First-principles data

formula & space group & case & theory & remark & result \\
\hline
hcp Ru0.5Re0.5 random alloy with an I2 stacking fault on (0001) & - & no segregation & DFT-r2SCAN & this method missed its lab check & specific fault energy 540 mJ/m² \\
the reaction cyclo[CH(SiCl)CHCHCHCH]* → cyclo[CH(Si)CHCHCHCH]* + Cl* on Mo/Si-terminated tetragonal MoSi2(110) & - & - & optB88-vdW//rev-vdW-DF2 & the same calculation in rev-vdW-DF2 missed its lab check; the saddle is mainly another motion than the bond's breaking & ETS − EIS, with the adsorbed reactant as initial state 0.50 eV \\
clean TiN(100) surface & - & full inhibitor layer of 1,2,4-triazole (bound by triazole → C2H2N3* + ½ H2), grafting density 5.6 molecules/nm², 1.78 nm² simulation cell & RPBE//r2SCAN+rVV10 & r2SCAN+rVV10 missed its lab check on layers' densities and losses & average reaction energy per molecule -0.54 eV; ΔE_rxn for re-adsorbing the most weakly bound molecule 0.46 eV \\
In2O3 in the amorphous state & - & O atom (neighbours In at 2.06 Å (which has 5 O), In at 2.09 Å (5 O), In at 2.13 Å (6 O); 2.43 Å from the defect) at an O vacancy (charge +1; the missing O was bonded to 4 In; nearest metals In at 1.9 Å, In at 2.2 Å, In at 2.3 Å, In at 2.6 Å and In at 3.6 Å) & DFT-r2SCAN & a learned potential made the glass; it may ionize in a larger cell; this form is never the stable one in HSE06 & atomic s spin population ρs in the PAW sphere 0.004 electrons; l = 1 projected spin population in the atom's PAW augmentation sphere 0.027 electrons \\
low-density a-InGaZnO4 (ρ = 4.75 g/cm³) & - & O atom (bonded to 4 Zn; 3.15 Å from the defect) at interstitial H (charge +1; as a hydroxyl; nearest metals Ga at 2.2 Å, Zn at 2.3 Å, Zn at 2.4 Å, In at 3.1 Å and Ga at 3.1 Å) & HSE06 on r2SCAN geometries & such values missed their lab check; a learned potential made the glass; includes a lasting rearrangement of the glass & C_Q(¹⁷O) 2.36 MHz \\
L12 NbRu3 & Pm-3m & (001)-oriented single crystal, current in the (001) plane at 90° to [100], completely diffuse boundary scattering at the surfaces & r2SCAN + a Boltzmann size-effect model & not checked against measurements; its bulk resistivity comes from a calculation that missed its lab check & ρ(295 K) of a square wire, w = h = 5 nm 23.1 micro-ohm cm; ρ(295 K) of a square wire, w = h = 10 nm 18.0 micro-ohm cm; ρ(295 K) of a square wire, w = h = 20 nm 15.4 micro-ohm cm \\
gas-phase reaction SnCl2(NH2)2 → SnCl(NH2)2 + Cl & - & - & a collision-limit estimate on ωB97M(2)//PBE0-D3(BJ) & not checked against measurements & log10 k∞ (s⁻¹), upper bound, 200 °C -23.8; log10 k∞ (s⁻¹), upper bound, 300 °C -16.7; log10 k∞ (s⁻¹), upper bound, 400 °C -11.7 \\
gas-phase protolysis Ti(N(CH3)2)4 + NH3 → Ti(N(CH3)2)3(NH2) + HN(CH3)2 & - & - & PBE0-D3(BJ)//ωB97X-D3(BJ) & the same calculation in ωB97M-V missed its lab check on transition metals' reaction enthalpies & enthalpy change from reactants to products at 298 K 13.6 kJ mol⁻¹ \\
a random fcc Ag0.917Sn0.083 alloy & - & - & DFT-r2SCAN & - & average net Bader charge of Ag -0.02 e; average net Bader charge of Sn 0.26 e \\
gas-phase reaction ZnEt2(SMe2) → ZnEt2 + Me2S & - & - & CCSD(T)//PBE0-D3(BJ) & not checked against measurements & reaction enthalpy for bond cleavage at 298 K 30.8 kJ mol⁻¹ \\
OH-terminated amorphous SiO2 (4.1 OH nm⁻²) & - & reaction O-[C3H9Si]* + MoO2Br2 → O-MoOBr2(O[C3H9Si])* at a full inhibitor layer of (dimethylamino)trimethylsilane (bound by SiMe3(NMe2) + H* → SiC3H9* + C2H7N; 2.8 per nm²), lateral cell area: 1.45 nm² & ωB97M-V//r2SCAN+rVV10 & not checked against measurements; one patch of a glass that a learned potential made; the slab has a lower form & apparent barrier (transition state vs. separated reactants) 1.10 eV; barrier height measured from the adsorbed state 1.61 eV; reaction energy from the separated reactants to the adsorbed products -0.28 eV \\
Pt2In3 & P-3m1 & r²SCAN geometry & r2SCAN + spin-orbit coupling + Boltzmann transport with a constant mean free path & the same calculation in r2SCAN missed its lab check & effective carrier density derived from the magnitude of the averaged Hall coefficient at 295 K 1.18 ×10²² cm⁻³; Hall mobility at 295 K normalized to a 1 nm mean free path 2.74 cm² V⁻¹ s⁻¹ \\
isolated system of one neutral cesium atom and one neutral tantalum atom & - & spin treatment: unrestricted, state: lowest found & scalar-relativistic LDA & unlike r2SCAN's & excess of α over β electrons at an interatomic distance of 0.6 Å 2; excess of α over β electrons at an interatomic distance of 1.3 Å 0.00; excess of α over β electrons at an interatomic distance of 2.2 Å 4; excess of α over β electrons at an interatomic distance of 2.4 Å 4 \\
cyclo[C(CHCH)CHCHCHCH] adsorbed on Ru(10-11) & - & - & RPBE//rev-vdW-DF2 & the same calculation in rev-vdW-DF2 missed its lab check & ΔEf [CH4(g)/H2(g) reference] 7.69 eV \\
CH4(ads) → CH3(ads) + H(ads) on Si-terminated Mo5Si3(110) & - & - & r2SCAN+rVV10//rev-vdW-DF2 & not checked against measurements & reaction energy E_rxn, non-interacting separate adsorbates -0.37 eV \\
gas-phase reaction CH3C(O)OH + SiH(NH2)3 → H2 + Si(NH2)3(OC(O)(CH3)) & - & second reactant: a molecular model of a hydride on nitride; surface modeled: silicon nitride & transition-state theory with Eckart tunneling on PW6B95-D3(BJ)//ωB97X-D3(BJ) & not checked against measurements & log₁₀[k∞(100 °C)/(cm³ molec⁻¹ s⁻¹)] -25.8; log₁₀[k∞(200 °C)/(cm³ molec⁻¹ s⁻¹)] -23.7; log₁₀[k∞(300 °C)/(cm³ molec⁻¹ s⁻¹)] -22.3; log₁₀[k∞(400 °C)/(cm³ molec⁻¹ s⁻¹)] -21.3 \\